Computed values

(0001)/(111)-oriented Ru(hcp)/Ir(fcc) interface, listed from the bottom up, strained by up to 0.3%, each crystal's close-packed rows turned from the last one's by 22° by DFT-PBEsol (remark: the same calculation in r2SCAN missed its lab check; an idealized interface) → work of adhesion (between the lower Ru and the upper Ir) 5.06 J/m²
the fcc Cu(111) / D513 Pd2Al3(11-20) junction, listed from the bottom up, matched at 20:3 surface cells, strained by up to 1.1%, each crystal's close-packed rows turned from the last one's by 13° by RPBE (remark: the same calculation in r2SCAN missed its lab check; an idealized interface) → work of adhesion (between the lower Cu and the upper Pd2Al3) 1.84 J/m²